- PbMgSSe [Pm], at 2 GPa: rev-vdW-DF2 volume 23.7 Å³/atom